amorphous Al₂O₃ with a surface fluorine density of 7.2 nm⁻² was studied in PBEsol ΔSCF on r2SCAN+rVV10 geometries (remark: its lab check passed, but had no case like this; one small patch, and a learned potential made the glass; the surface is metastable, as it has a lower form; its calibration, in a metal, may not carry over), where its BE(Al 2p3/2) relative to E_vac for interior atoms ~5 Å beneath the surface (single-line experimental calibration) equals 80.92 eV.